Simulation summary

monoclinic Cd₃Sc₃As₃SeS₂ (space group Cm) was studied in r2SCAN+SOC, where its enthalpy of formation equals -1.00 eV atom⁻¹.